Simulation summary

Q: What does PBE0@PBE give for tetragonal Na5AuO2S (P4/mmm, tetragonal) (-1.6% biaxial strain in the (001) plane)?
A: The theoretical smallest direct gap is 4.300 eV.